DFT results

Within PBEsol + non-self-consistent spin-orbit coupling on rescaled r2SCAN geometries, a free-standing [001] NW (diameter 0.63 nm) of MoSi$_2$ (I4/mmm) (wire stoichiometry Mo$_6$Si$_{12}$, 18 atoms in the 1D unit cell, temperature 300 K, axial current flow) (remark: not checked against measurements) is found to have a ballistic Landauer conductance at μ − E$_F$ = -0.2 eV of 3.60 G₀, a ballistic Landauer conductance at μ − E$_F$ = -0.1 eV of 3.99 G₀, a ballistic Landauer conductance at μ − E$_F$ = +0.1 eV of 2.94 G₀ and a ballistic Landauer conductance at μ − E$_F$ = +0.2 eV of 3.28 G₀.
A free-standing [100] NW (diameter 1.2 nm) of CoSi$_2$ (Fm-3m) (wire stoichiometry Co$_{16}$Si$_{32}$, 48 atoms in the 1D unit cell, temperature 300 K, axial current flow) was studied in RPBE on rescaled r2SCAN geometries (remark: not checked against measurements; functionals differ widely on its moments; its moments gain little, and may vanish with more k-points), where its conductance in the ballistic limit equals 4.33 G₀, its ballistic conductance per unit area equals 0.290 ×10¹⁵ S/m², its per-area ballistic conductance ratio (G/A)/(G/A)_bulk equals 0.368 and its σ/σ$_{bulk}$ (same constant τ) equals 0.124.
Within PBEsol + non-self-consistent spin-orbit coupling on rescaled r2SCAN geometries, a free-standing 0.94 nm diameter [2-1-10] nanowire of Ru (P63/mmc) (14 atoms per repeat, 300 K, current along the wire) (remark: not checked against measurements; functionals differ widely on its moments; its moments gain little, and may vanish with more k-points) is found to have a ballistic Landauer conductance at μ − E$_F$ = -0.2 eV of 13.5 G₀, a ballistic Landauer conductance at μ − E$_F$ = -0.1 eV of 14.2 G₀, a ballistic Landauer conductance at μ − E$_F$ = +0.1 eV of 14.7 G₀ and a ballistic Landauer conductance at μ − E$_F$ = +0.2 eV of 14.3 G₀.
Within RPBE on rescaled r2SCAN geometries, a free-standing [100] NW (diameter 0.96 nm) of TiN (Fm-3m) (wire stoichiometry Ti$_{16}$N$_{16}$, 32 atoms in the 1D unit cell, temperature 300 K, axial current flow) (remark: not checked against measurements; its moments gain little, and may vanish with more k-points) is found to have a ballistic Landauer conductance at μ − E$_F$ = -0.2 eV of 8.90 G₀, a ballistic Landauer conductance at μ − E$_F$ = -0.1 eV of 9.78 G₀, a ballistic Landauer conductance at μ − E$_F$ = +0.1 eV of 10.6 G₀ and a ballistic Landauer conductance at μ − E$_F$ = +0.2 eV of 10.4 G₀.
Within PBEsol + non-self-consistent spin-orbit coupling on rescaled r2SCAN geometries, a free-standing [100] NW (diameter 1.58 nm) of PtAl (P2$_1$3) (wire stoichiometry Al$_{33}$Pt$_{33}$, 66 atoms in the 1D unit cell, temperature 300 K, axial current flow) (remark: not checked against measurements; the k-mesh may miscount a channel) is found to have a conductance in the ballistic limit of 4.79 G₀, a ballistic conductance per unit area of 0.190 ×10¹⁵ S/m², a per-area ballistic conductance ratio (G/A)/(G/A)_bulk of 0.960 and a σ/σ$_{bulk}$ (same constant τ) of 0.510.
A free-standing [111] NW (diameter 0.75 nm) of Al (Fm-3m) (temperature 300 K, axial current flow, 19 atoms in the 1D unit cell) was studied in RPBE on rescaled r2SCAN geometries (remark: not checked against measurements), where its conductance in the ballistic limit equals 4.58 G₀, its ballistic conductance per unit area equals 0.783 ×10¹⁵ S/m², its per-area ballistic conductance ratio (G/A)/(G/A)_bulk equals 0.537 and its σ/σ$_{bulk}$ (same constant τ) equals 0.270.
A free-standing 0.63 nm diameter [2-1-10] nanowire of Os (P63/mmc) (6 atoms per repeat, 300 K, current along the wire) was studied in DFT (r2SCAN) (remark: not checked against measurements; its moments are unsure; another spin state competes), where its ballistic Landauer conductance at μ − E$_F$ = -0.2 eV equals 6.00 G₀, its ballistic Landauer conductance at μ − E$_F$ = -0.1 eV equals 5.76 G₀, its ballistic Landauer conductance at μ − E$_F$ = +0.1 eV equals 5.05 G₀ and its ballistic Landauer conductance at μ − E$_F$ = +0.2 eV equals 5.04 G₀.
A free-standing [110] NW (diameter 0.65 nm) of TaP (I4$_1$md) (wire stoichiometry Ta$_5$P$_5$, 10 atoms in the 1D unit cell, temperature 300 K, axial current flow) was studied in RPBE on rescaled r2SCAN geometries (remark: not checked against measurements; partly reconstructed from the ideal cut), where its conductance in the ballistic limit equals 3.52 G₀, its ballistic conductance per unit area equals 0.803 ×10¹⁵ S/m², its per-area ballistic conductance ratio (G/A)/(G/A)_bulk equals 15.0 and its σ/σ$_{bulk}$ (same constant τ) equals 15.0.
Within DFT (r2SCAN), a free-standing [2-1-10] NW (diameter 0.95 nm) of MoP (P-6m2) (wire stoichiometry Mo$_8$P$_8$, 16 atoms in the 1D unit cell, temperature 300 K, axial current flow) (remark: not checked against measurements; magnetic here, unlike the bulk, perhaps spuriously) is found to have a conductance in the ballistic limit of 4.53 G₀, a ballistic conductance per unit area of 0.493 ×10¹⁵ S/m², a per-area ballistic conductance ratio (G/A)/(G/A)_bulk of 0.822, a σ/σ$_{bulk}$ (same constant τ) of 0.461 and a relative contribution of the majority spin channel to the total ballistic conductance of 45 %.
A free-standing 1.06 nm diameter [100] nanowire of Ta (Im-3m) (16 atoms per repeat, 300 K, current along the wire) was studied in RPBE on rescaled r2SCAN geometries (remark: not checked against measurements; run without spin, though it may be magnetic), where its ballistic Landauer conductance at μ − E$_F$ = -0.2 eV equals 10.9 G₀, its ballistic Landauer conductance at μ − E$_F$ = -0.1 eV equals 8.72 G₀, its ballistic Landauer conductance at μ − E$_F$ = +0.1 eV equals 15.6 G₀ and its ballistic Landauer conductance at μ − E$_F$ = +0.2 eV equals 16.0 G₀.
A free-standing [100] NW (diameter 1.73 nm) of Al$_3$Sc (Pm-3m) (wire stoichiometry Al$_{42}$Sc$_{14}$, 56 atoms in the 1D unit cell, temperature 300 K, axial current flow) was studied in DFT (r2SCAN) (remark: not checked against measurements), where its ballistic Landauer conductance at μ − E$_F$ = -0.2 eV equals 10.4 G₀, its ballistic Landauer conductance at μ − E$_F$ = -0.1 eV equals 10.2 G₀, its ballistic Landauer conductance at μ − E$_F$ = +0.1 eV equals 9.52 G₀ and its ballistic Landauer conductance at μ − E$_F$ = +0.2 eV equals 11.4 G₀.
A free-standing [111] NW (diameter 0.59 nm) of CoSi (P2$_1$3) (wire stoichiometry Co$_{10}$Si$_{10}$, 20 atoms in the 1D unit cell, temperature 300 K, axial current flow) was studied in RPBE on rescaled r2SCAN geometries (remark: not checked against measurements; a lower magnetic state may have been missed), where its ballistic Landauer conductance at μ − E$_F$ = -0.2 eV equals 1.75 G₀, its ballistic Landauer conductance at μ − E$_F$ = -0.1 eV equals 2.27 G₀, its ballistic Landauer conductance at μ − E$_F$ = +0.1 eV equals 1.79 G₀ and its ballistic Landauer conductance at μ − E$_F$ = +0.2 eV equals 0.888 G₀.
Within PBEsol on rescaled r2SCAN geometries, a free-standing 1.7 nm diameter [100] nanowire of W (Im-3m) (45 atoms per repeat, 300 K, current along the wire) (remark: not checked against measurements; the k-mesh may miscount a channel) is found to have a ballistic Landauer conductance at μ − E$_F$ = -0.2 eV of 21.0 G₀, a ballistic Landauer conductance at μ − E$_F$ = -0.1 eV of 24.2 G₀, a ballistic Landauer conductance at μ − E$_F$ = +0.1 eV of 27.8 G₀ and a ballistic Landauer conductance at μ − E$_F$ = +0.2 eV of 26.3 G₀.
Within PBEsol + non-self-consistent spin-orbit coupling on rescaled r2SCAN geometries, a free-standing [100] NW (diameter 0.58 nm) of RhAl (Pm-3m) (wire stoichiometry Al$_3$Rh$_3$, 6 atoms in the 1D unit cell, temperature 300 K, axial current flow) (remark: not checked against measurements) is found to have a conductance in the ballistic limit of 3.30 G₀, a ballistic conductance per unit area of 0.966 ×10¹⁵ S/m², a per-area ballistic conductance ratio (G/A)/(G/A)_bulk of 2.02 and a σ/σ$_{bulk}$ (same constant τ) of 1.42.
Within PBEsol on rescaled r2SCAN geometries, a free-standing [2-1-10] NW (diameter 1.09 nm) of WC (P-6m2) (wire stoichiometry W$_{13}$C$_{13}$, 26 atoms in the 1D unit cell, temperature 300 K, axial current flow) (remark: not checked against measurements; functionals differ widely on its moments; its moments gain little, and may vanish with more k-points) is found to have a ballistic Landauer conductance at μ − E$_F$ = -0.2 eV of 5.71 G₀, a ballistic Landauer conductance at μ − E$_F$ = -0.1 eV of 6.58 G₀, a ballistic Landauer conductance at μ − E$_F$ = +0.1 eV of 8.29 G₀ and a ballistic Landauer conductance at μ − E$_F$ = +0.2 eV of 8.90 G₀.
Within PBEsol on rescaled r2SCAN geometries, a free-standing [100] NW (diameter 1.17 nm) of IrAl (Pm-3m) (wire stoichiometry Al$_{12}$Ir$_{12}$, 24 atoms in the 1D unit cell, temperature 300 K, axial current flow) (remark: not checked against measurements) is found to have a ballistic Landauer conductance at μ − E$_F$ = -0.2 eV of 12.7 G₀, a ballistic Landauer conductance at μ − E$_F$ = -0.1 eV of 11.8 G₀, a ballistic Landauer conductance at μ − E$_F$ = +0.1 eV of 12.0 G₀ and a ballistic Landauer conductance at μ − E$_F$ = +0.2 eV of 12.0 G₀.